First-principles data

r²SCAN+rVV10 predicts that Ba$_2$BiSb$_2$ in P4/mbm has an average interband ε₂ between 800 and 2500 nm of 21. r²SCAN predicts that Co2Pd2Pt in Immm has an average interband ε₂ between 800 and 2500 nm of 48. r²SCAN predicts that Sc$_3$IrAl$_3$Ge$_2$ in P-62m has an average interband ε₂ between 800 and 2500 nm of 13. r²SCAN predicts that MgAg$_3$Ga$_3$ in R-3 has an average interband ε₂ between 800 and 2500 nm of 21. r²SCAN predicts that ScCu$_2$Si$_3$ in C2/m has an average interband ε₂ between 800 and 2500 nm of 35. r²SCAN gives Pd$_{14}$AlSn in P4/mmm an average interband ε₂ between 800 and 2500 nm of 45. r²SCAN predicts that Ba$_3$Ag$_4$Ge$_4$ in Immm has an average interband ε₂ between 800 and 2500 nm of 21. r²SCAN predicts that LaRhSi$_2$ in Pnma has an average interband ε₂ between 800 and 2500 nm of 38. r²SCAN predicts that SrMnFeC$_2$ in I-4m2 has an average interband ε₂ between 800 and 2500 nm of 18. r²SCAN gives AcH$_2$ in Fm-3m an average interband ε₂ between 800 and 2500 nm of 0.00. r²SCAN gives La$_3$Rh$_2$Pt$_2$Ge$_4$ in Immm an average interband ε₂ between 800 and 2500 nm of 30. r²SCAN gives Zr$_3$Ni$_4$Si$_4$ in Immm an average interband ε₂ between 800 and 2500 nm of 33. r²SCAN predicts that CaPtAl$_4$Ge$_2$ in R-3m has an average interband ε₂ between 800 and 2500 nm of 14. r²SCAN gives Rh2SbAs in Pmn21 an average interband ε₂ between 800 and 2500 nm of 26. r²SCAN predicts that Sc$_8$CAs$_3$S$_3$ in R-3m has an average interband ε₂ between 800 and 2500 nm of 10. r²SCAN predicts that Hf$_4$Ti$_3$ in P6$_3$/m has an average interband ε₂ between 800 and 2500 nm of 41. r²SCAN gives LaAcCuS$_4$ in P2$_1$/m an average interband ε₂ between 800 and 2500 nm of 0.43. r²SCAN+rVV10 gives Sr2Sc2Bi2As in I4/mmm an average interband ε₂ between 800 and 2500 nm of 8.1. r²SCAN gives Zr4Cu3 in I4/mmm an average interband ε₂ between 800 and 2500 nm of 37. r²SCAN+rVV10 gives Sr$_2$RhAs in Amm2 an average interband ε₂ between 800 and 2500 nm of 6.7. r²SCAN predicts that Ti$_5$Sn$_2$As$_2$ in Cmce has an average interband ε₂ between 800 and 2500 nm of 41. r²SCAN gives Pt$_5$Zn$_2$Sn in Pbam an average interband ε₂ between 800 and 2500 nm of 50. r²SCAN predicts that TiSnBi in Fddd has an average interband ε₂ between 800 and 2500 nm of 43. r²SCAN gives BaAgAuSn$_2$ in I-4m2 an average interband ε₂ between 800 and 2500 nm of 14. r²SCAN predicts that CaSc$_5$In$_6$ in Immm has an average interband ε₂ between 800 and 2500 nm of 32. r²SCAN predicts that Sc$_4$Rh$_2$PtIn in R-3m has an average interband ε₂ between 800 and 2500 nm of 30. r²SCAN predicts that Ta$_2$AuAl$_3$ in P6$_3$/mmc has an average interband ε₂ between 800 and 2500 nm of 36. r²SCAN gives Ag$_4$As in I4/m an average interband ε₂ between 800 and 2500 nm of 33. r²SCAN gives Nb3Al2 in P4/mbm an average interband ε₂ between 800 and 2500 nm of 34. r²SCAN predicts that Sc$_6$Ni$_5$Sn in Cmmm has an average interband ε₂ between 800 and 2500 nm of 19. r²SCAN predicts that Y2MgFe2 in P4/mbm has an average interband ε₂ between 800 and 2500 nm of 36. r²SCAN gives W$_5$Mo$_7$ in C2/m an average interband ε₂ between 800 and 2500 nm of 21.